Simulation summary

When Ge3N4 in I41/amd, #141 is calculated with TM, the computed maximum bandgap in the neighbourhood of the Fermi energy is 2.304 eV and the computed HOMO-LUMO energy gap ΔEHL is 2.304 eV.

We ran GGA-PBEsol on bridgmanite (MgSiO3) in Pnma and found that its computed maximum bandgap in the neighbourhood of the Fermi energy is 5.781 eV and its computed HOMO-LUMO energy gap ΔEHL is 5.781 eV. Measurements on MgSiO3 (enstatite, Pbca) find a band gap of 8.8 eV (300 K, normal-incidence specular reflectance).